Simulation summary

RPBE//rev-vdW-DF2 gives RuOF on O-precovered Ru(0001) (7.9 O/nm²) (lateral cell area: 1.02 nm²) (remark: the same calculation in rev-vdW-DF2 missed its lab check on clean surfaces) an adsorption energy, with more negative values meaning stronger binding of -2.68 eV and a change in adsorbate binding energy from the clean surface (positive = weakened, negative = strengthened) of 1.25 eV.